{"formula": "gaseous HfCl(OEt)", "case": "name: chloro(ethoxo)hafnium", "xc": "ωB97X-D3(BJ)", "zero-point energy EZP [eV]": 1.947}
{"formula": "gaseous SiH(NH2)3⁺", "case": "doublet, cation of: triaminosilane", "xc": "ωB97X-D3(BJ)", "zero-point energy EZP [eV]": 2.373}
{"formula": "gaseous SH(OMe)", "case": "name: hydrido(methoxo)sulfur", "xc": "ωB97X-D3(BJ)", "zero-point energy EZP [eV]": 1.400, "lowest harmonic vibrational frequency [cm⁻¹]": 191, "highest harmonic vibrational frequency [cm⁻¹]": 3154}
{"formula": "gaseous SiCl2(SH)", "case": "name: dichloro(sulfanyl)silicon", "xc": "ωB97X-D3(BJ)", "zero-point energy EZP [eV]": 0.367, "lowest harmonic vibrational frequency [cm⁻¹]": 137, "highest harmonic vibrational frequency [cm⁻¹]": 2745}
{"formula": "gaseous TaF3", "case": "name: tantalum trifluoride", "xc": "ωB97X-D3(BJ)", "zero-point energy EZP [eV]": 0.162}
{"formula": "gaseous Mo(NMe2)3", "case": "name: tris(dimethylamido)molybdenum", "xc": "ωB97X-D3(BJ)", "zero-point energy EZP [eV]": 6.665}
{"formula": "gaseous TaMe3⁺", "case": "doublet, cation of: trimethyltantalum", "xc": "ωB97X-D3(BJ)", "zero-point energy EZP [eV]": 2.789}
{"formula": "gaseous BH3(OH2)⁺", "case": "doublet, cation of: aquatrihydridoboron", "xc": "ωB97X-D3(BJ)", "zero-point energy EZP [eV]": 1.430, "lowest harmonic vibrational frequency [cm⁻¹]": 233, "highest harmonic vibrational frequency [cm⁻¹]": 3795}
{"formula": "gaseous i-C3F7I⁺", "case": "doublet, cation of: heptafluoro-2-iodopropane", "xc": "ωB97X-D3(BJ)", "zero-point energy EZP [eV]": 1.062}
{"formula": "gaseous Ti(OMe)3(SMe)", "case": "name: (methanethiolato)trimethoxotitanium", "xc": "ωB97X-D3(BJ)", "zero-point energy EZP [eV]": 4.498}
{"formula": "gaseous SiH3(OAc)⁻", "case": "doublet, anion of: (acetato)silane", "xc": "ωB97X-D3(BJ)", "remark": "the ion is at best metastable", "zero-point energy EZP [eV]": 2.039}
{"formula": "gaseous InBr3(NCMe)⁻", "case": "doublet, in loosely held pieces, anion of: (acetonitrile)tribromoindium", "xc": "ωB97X-D3(BJ)", "zero-point energy EZP [eV]": 1.315}
{"formula": "gaseous ZnH(SiMe3)", "case": "name: hydrido(trimethylsilyl)zinc", "xc": "ωB97X-D3(BJ)", "zero-point energy EZP [eV]": 3.213}
{"formula": "gaseous Sn(acac)", "case": "name: (acetylacetonato)tin", "xc": "ωB97X-D3(BJ)", "zero-point energy EZP [eV]": 3.067}
{"formula": "gaseous ZnMe2(PH3)", "case": "name: dimethyl(phosphine)zinc", "xc": "ωB97X-D3(BJ)", "zero-point energy EZP [eV]": 2.625}
{"formula": "gaseous C2HF3", "case": "name: trifluoroethylene", "xc": "ωB97X-D3(BJ)", "zero-point energy EZP [eV]": 0.809, "lowest harmonic vibrational frequency [cm⁻¹]": 236, "highest harmonic vibrational frequency [cm⁻¹]": 3274}